{"compound": "BaNi₂V₂O₈", "space_group": "R-3", "method": "GW (G₀W₀@r2SCAN)", "calculated VBM–CBM gap [eV]": 3.66}
{"compound": "TaVO₄", "space_group": "C2/m", "method": "r2SCAN+U", "stiffness coefficient c44 [GPa]": 44.2, "stiffness coefficient c55 [GPa]": 47.8, "stiffness coefficient c66 [GPa]": 53.4, "stiffness coefficient c15 [GPa]": -3.2, "stiffness coefficient c25 [GPa]": -3.1, "stiffness coefficient c35 [GPa]": 7.7}